Computed values

formula  space group  system  measured  theory  remark  computed E_gap [eV]
KBaBiTeO6  P4/nmm  -  -  HSE  -  2.65
ZnBe2N2  R-3m  -  -  HSE  -  1.72
Os6GaB3  P-6m2  spin-paired calculation  -  r²SCAN  -  0.00
FeCo3Ge2  Immm  -  -  r²SCAN  -  0.00
KBaLaI6  P-31c  -  -  HSE  -  4.35
Mn2Rh4AlSb  P4/mmm  -  -  r²SCAN  -  0.00
RbLiLa2S4  R-3m  -  -  r²SCAN+rVV10  -  2.74
Pm2S  P-3m1  -  -  r²SCAN+rVV10  4f levels left out  0.00
CsCuI2  I-4m2  -  -  r²SCAN  -  2.32
cadmium indium selenide (CdIn2Se4)  P-42m  -  band gap 1.55 eV (α, indirect, photoconductivity)  HSEsol  -  1.76
Sr2(ClO4)4·5H2O  C2  -  -  an optimally tuned hybrid with spin-orbit coupling  -  10.02
LuPt2Al  P63/mmc  -  -  r²SCAN  -  0.00